According to MACE-MPA-0 (machine-learned potential), Ag substituting for Ru (next to 6 Sc and 2 Sn) in Sc2Ru3Sn [P-3m1] (1 in 18) has an energy of substitution of 0.38 eV.

At the DFT-PBEsol level, ZrTiTe3 [P21/m] shows a formation energy of -0.85 eV per atom.

At the DFT-PBEsol level, monoclinic Ag2Au4Cd3 [C2/m] shows a formation energy of -0.10 eV per atom.

At the HSE06+D3(BJ) level, tantalum at the hafnium position (next to 2 S, 1 Se and 3 Te) in monoclinic Hf3S2SeTe3 [Cm] (1-in-9 replacement) (remark: doubtful: it includes the strain energy of another functional's geometry) shows an energy of substitution of 2.35 eV.